Computed values

According to DFT (r2SCAN), CsPdF6 [R-3] has a maximum atomic magnetic moment μ_max of 0.36 μB, a saturation magnetic polarisation J_s of 0.09 T, an unsigned degree of spin polarisation at E_F of 100 % and a ferromagnetic stabilization energy relative to the lowest competing magnetic order of 19 meV per magnetic atom.